Crystal, Case, Functional, H-B MBO (additional reactant–reactant bond), net Hirshfeld charge on the first reactant moiety [e]
pre-reaction complex of the gas-phase ligand exchange TaHF4 + BH3 → TaH2F3 + BH2F, singlet, ωB97X-D3(BJ), 0.65, 0.10